Simulation summary

| crystal | method | remark | electron barrier [eV] | hole barrier [eV] | observed |
|---|---|---|---|---|---|
| 6H-SiC(0001)/Ir interface | r²SCAN with HSE06 band edges | this method failed its lab check | 1.94 | 0.97 | Ir on SiC (4H): Schottky barrier for electrons = 1.46 eV (298 K, as-deposited contact, zero-bias apparent barrier, I-V) |